First-principles data

| Compound | System | Theory | Remark | Result |
|---|---|---|---|---|
| fcc Ir(111) / Mo-terminated A15 Mo3Si(001) junction | lower crystal first, 15:4 ratio of surface cells, max. strain 1.1%, 14° between close-packed directions of adjacent crystals | DFT (r2SCAN) | an idealized interface | interface interlayer spacing, Ir below, Mo3Si above 0.14 Å; shortest interfacial Ir–Si bond length, lower Ir to upper Mo3Si 2.32 Å; shortest interfacial Ir–Mo bond length, lower Ir to upper Mo3Si 2.51 Å |
| low-density non-crystalline InGaZnO4 (mass density 4.75 g/cm³) | Ga atom (bonded to 4 O; 3.00 Å from the defect) at an O vacancy (charge +2; the missing O was bonded to 1 In, 1 Ga and 1 Zn; nearest metals In at 2.4 Å, Zn at 2.5 Å, Ga at 3.0 Å, Ga at 3.4 Å and Zn at 3.8 Å) | HSE06 on r2SCAN geometries | such values missed their lab check; a learned potential made the glass; includes a lasting rearrangement of the glass | nuclear quadrupole coupling constant C_Q of ⁷¹Ga -9.0 MHz |
| gas-phase protonolysis TS for SiHCl3 + CH3OH → SiCl3OCH3 + H2 | singlet-state reaction | ωB97X-D3(BJ) | - | r(Si–H) for the bond being broken 1.69 Å; breaking-bond Si-H MBO 0.57; r(H–O) for the bond being broken 1.15 Å; breaking-bond H-O MBO 0.47; incipient Si–O bond distance 1.78 Å; MBO of the forming Si–O bond 0.80 |
| the gas-phase dissociation MnOBr → MnO + Br | - | PBE0-D3(BJ)//ωB97X-D3(BJ) | not checked against measurements | bond dissociation energy at 0 K 3.14 eV |